Simulation summary

formula  space group  theory  remark  result
Y2Cl3I3  P-6  PET-MAD-S 1.6 (machine-learned potential)  doubtful: it relaxed to a cell whose proportions differ from the given one's by over 8%  elastic stiffness c11 7.42 GPa; elastic stiffness c12 8.12 GPa; elastic stiffness c13 15.86 GPa; elastic stiffness c33 86.31 GPa; elastic stiffness c44 17.33 GPa
RbLi2TeF  P4/mmm  SevenNet-0 (machine-learned potential)  -  elastic stiffness c11 45.15 GPa; elastic stiffness c12 44.99 GPa; elastic stiffness c13 9.82 GPa; elastic stiffness c33 62.94 GPa; elastic stiffness c44 5.95 GPa
Y2ZnFe3  R-3m  hybrid DFT (HSE06)  doubtful  elastic stiffness c11 37.74 GPa; elastic stiffness c12 77.12 GPa; elastic stiffness c13 50.75 GPa; elastic stiffness c33 122.8 GPa; elastic stiffness c44 -66.61 GPa
Y2AsBi  P4/nmm  DFT-PBEsol  doubtful: the cell is unstable against strain in DFT  elastic stiffness c11 -110.2 GPa; elastic stiffness c12 203.0 GPa; elastic stiffness c13 29.51 GPa; elastic stiffness c33 76.57 GPa; elastic stiffness c44 -2.54 GPa
Pt7Pd  Fm-3m  GFN1-xTB (tight binding)  -  elastic stiffness c11 193.3 GPa; elastic stiffness c12 179.9 GPa; elastic stiffness c44 -8.60 GPa
ScNb4Cu  P4/mmm  PET-MAD-S 1.6 (machine-learned potential)  doubtful: the cell is unstable against strain in DFT  elastic stiffness c11 184.2 GPa; elastic stiffness c12 99.20 GPa; elastic stiffness c13 87.34 GPa; elastic stiffness c33 202.6 GPa; elastic stiffness c44 3.76 GPa
TiWCu  I4mm  hybrid DFT (HSE06)  doubtful: the cell is unstable against strain in DFT  elastic stiffness c11 107.4 GPa; elastic stiffness c12 335.1 GPa; elastic stiffness c13 166.8 GPa; elastic stiffness c33 202.2 GPa; elastic stiffness c44 69.64 GPa
NaCu2VSe4  P-42m  PET-OMAD-S (machine-learned potential)  -  elastic stiffness c11 54.54 GPa; elastic stiffness c12 11.33 GPa; elastic stiffness c13 7.55 GPa; elastic stiffness c33 31.49 GPa; elastic stiffness c44 -1.89 GPa
ReAlPb  P4/nmm  PET-OMAD-S (machine-learned potential)  -  elastic stiffness c11 120.7 GPa; elastic stiffness c12 124.9 GPa; elastic stiffness c13 52.59 GPa; elastic stiffness c33 77.74 GPa; elastic stiffness c44 12.06 GPa
LiYTe2  P3m1  PET-OMat-S (machine-learned potential)  -  elastic stiffness c11 55.35 GPa; elastic stiffness c12 17.27 GPa; elastic stiffness c13 14.93 GPa; elastic stiffness c33 34.31 GPa; elastic stiffness c44 -6.35 GPa
CsAuBr6  R-3  PET-MAD-S 1.6 (machine-learned potential)  doubtful: the cell is unstable against strain in DFT  elastic stiffness c11 15.36 GPa; elastic stiffness c12 9.50 GPa; elastic stiffness c13 5.94 GPa; elastic stiffness c33 26.49 GPa; elastic stiffness c44 0.84 GPa
Rb2LiIrBr6  P-3m1  PET-OMat-S (machine-learned potential)  -  elastic stiffness c11 19.11 GPa; elastic stiffness c12 5.54 GPa; elastic stiffness c13 0.91 GPa; elastic stiffness c33 19.03 GPa; elastic stiffness c44 0.25 GPa
LaLuCu2O2S2  P4mm  SevenNet-0 (machine-learned potential)  -  elastic stiffness c11 162.6 GPa; elastic stiffness c12 58.35 GPa; elastic stiffness c13 64.54 GPa; elastic stiffness c33 134.3 GPa; elastic stiffness c44 -1.80 GPa
Ag2PbSe2O8  R-3m  MACE-MPA-0 (machine-learned potential)  doubtful: the cell is unstable against strain in DFT  elastic stiffness c11 70.54 GPa; elastic stiffness c12 39.90 GPa; elastic stiffness c13 40.72 GPa; elastic stiffness c33 79.71 GPa; elastic stiffness c44 -18.18 GPa
Na2TlPS4  I-42m  DFT-PBEsol  -  elastic stiffness c11 52.06 GPa; elastic stiffness c12 18.89 GPa; elastic stiffness c13 16.91 GPa; elastic stiffness c33 34.07 GPa; elastic stiffness c44 4.88 GPa
CsLi2Sb  Fm-3m  DFT-PBEsol  doubtful: the cell is unstable against strain in DFT  elastic stiffness c11 62.02 GPa; elastic stiffness c12 4.62 GPa; elastic stiffness c44 -10.23 GPa